Simulation summary

Calculations on the reaction Al(N(CH3)2)(MeCp)* → Al(MeCp)* + N(CH3)2* on Al/Sc-terminated Al3Sc(111) with RPBE//rev-vdW-DF2 yield an activation barrier from the adsorbed reactant of 0.53 eV.
Calculations on *Mo(NH)Cl₄ → *MoCl₄ + *NH on β-Mo₂N(001) (Mo/N-terminated) with RPBE//rev-vdW-DF2 yield an activation barrier from the adsorbed reactant of 1.47 eV.
Calculations on Ti(NH₃)Cl₃* → Ti(HCl)(NH₂)Cl₂* on N/Ti-terminated TiN(100) with rev-vdW-DF2 (remark: this method missed its lab check; further bonds break past the saddle) yield an activation barrier from the adsorbed reactant of 1.80 eV.
With RPBE//rev-vdW-DF2, we obtain for COOH(a) → COH(a) + O(a) on the Mo(321) facet an activation barrier from the adsorbed reactant of 0.95 eV.
With optB88-vdW//rev-vdW-DF2, we obtain for cyclo[C(CH₃)(SiCl₃)CHCHCHCH]* → cyclo[C(CH₃)(SiCl₂)CHCHCHCH]* + Cl* on Si-terminated PtSi(011) (b < a < c) (remark: the same calculation in rev-vdW-DF2 missed its lab check) an activation barrier from the adsorbed reactant of 1.22 eV and an energy of the transition state relative to the gas-phase reactant of -0.60 eV.
Calculations on the reaction Rh(hfac)* → Rh* + hfac* on Rh(211) (hfac: hexafluoroacetylacetonate) with r²SCAN+rVV10//rev-vdW-DF2 (remark: the same calculation in rev-vdW-DF2 missed its lab check; the barrier may be too low, as DFT didn't follow the whole path; the saddle is mainly another motion than the bond's breaking; the slab's lower magnetic state isn't used) yield an activation barrier from the adsorbed reactant of 0.74 eV.
With rev-vdW-DF2, we obtain for AlH₃I* → AlH₂I* + H* on the Al-terminated θ-CuAl₂(001) surface (remark: this method missed its lab check) an activation barrier from the adsorbed reactant of 0.65 eV.
With rev-vdW-DF2, we obtain for CF₃C(O)CC(CF₃)O(a) → CF₂C(O)CC(CF₃)O(a) + F(a) on the Ir(211) facet (remark: this method missed its lab check) an activation barrier from the adsorbed reactant of 0.87 eV.